Simulation summary

Q: What does r²SCAN give for Zr4CoAg in P4/mmm?
A: The average DOS within approximately ±0.4 eV of the Fermi level is 0.655 states/eV per atom, the spin polarization P close to the Fermi level is -2.85 % and the maximum local spin moment is 1.508 Bohr magnetons.

Task: estimate the r²SCAN result for CoAg2Cu in R3m.
Answer: total magnetic moment per atom 0.48 μB/atom

Task: estimate the r²SCAN result for Ti5In in P-62m.
Answer: lattice parameter a 5.099 Å and lattice parameter c 4.758 Å

Q: What does LDA give for BiIn3Se6(0 1 0) surface in P2_1/m (6.2 Å slab)?
A: The IP is 5.38 eV.